Calculations on the etch step *Re + *Br → ReBr(g) (the Re is an adatom, and takes Br from the terrace) on Re(0001) with 1.0 Br per nm² on its terrace (1.05 nm² cell) with r2SCAN+rVV10 (remark: not checked against measurements; the open-shell product is less sure) yield a ΔEr for forming the separated products of 6.73 eV, a reaction energy of the product desorption step of 6.35 eV and a desorption energy of the gaseous product relative to its most stable adsorbed state found of 6.78 eV.
With r²SCAN, we obtain for an O atom (bonded to 1 In, 1 Ga and 2 Zn; to 1 In, 1 Ga and 1 Zn without the defect; 2.24 Å from the defect) at an O vacancy holding one H (charge +1; as H on metal; the missing O was bonded to 1 Ga and 2 Zn; nearest metals Ga at 1.7 Å, Zn at 1.8 Å, Zn at 2.4 Å, Zn at 3.3 Å and Zn at 3.4 Å) in low-density non-crystalline InGaZnO₄ (mass density 5.53 g/cm³) (remark: not checked against measurements; a learned potential made the glass; without the cell's charged background, about 0.2 eV higher per unit of positive charge; with the core hole its sign may differ) an initial-state O 1s binding energy relative to the average for oxygen in the defect-free film of 0.39 eV and an O 1s binding energy shift without final-state effects, relative to the same atom in the absence of the defect of 0.43 eV.